r2SCAN+rVV10 predicts that the band of the Si-O stretch of OH bonded to Si (mixed with the bend of OH bonded to Si; motion of the slab's own bonds; the higher in wavenumber of 2 such; 2 modes per cell) at the reacting site after the step O-H* + SiMe3(OMe) → O-SiMe2(OMe)* + CH4 on hydroxylated (101) face of α-cristobalite SiO2 with 4.9 OH nm⁻² present as single silanols (1.6 nm² cell) (remark: not checked against measurements; the product may have lower forms) has an IR band intensity per simulation cell (electric field along the surface normal) of 24 km/mol.
GGA-PBEsol predicts that the band of the antisymmetric Hf-Cl stretch of Cl bonded to Hf (one mode per cell) at the reacting site after the step O-H* + O-HfCl3* → (O)2HfCl2* + HCl (earlier: HfCl4 binds at O-H and loses Cl as HCl) on 2×1-reconstructed (100) face of silicon with each row consisting of identically oriented OH–Si–Si–H dimers (1.2 nm² cell) (remark: not checked against measurements; the product may have lower forms) has an IR band intensity per simulation cell (electric field along the surface normal) of 15 km/mol.
rev-vdW-DF2 predicts that the band of the scissor of NH2 bonded to Hf and Si (one mode per cell) at the reacting site before the step N-Hf(NH2)(NMe2)2* + NH3 → N-Hf(NH2)2(NMe2)* + HNMe2 (earlier: Hf(NMe2)4 binds at N-H and loses NMe2 as HNMe2, then NH3 replaces the grafted group's NMe2 with NH2, releasing HNMe2) on β-Si3N4(0001) with NH2 and NH coverages of 6.0 and 6.0 nm⁻² (1.5 nm² cell) (remark: not checked against measurements) has an IR band intensity per simulation cell (electric field along the surface normal) of 3.7 km/mol.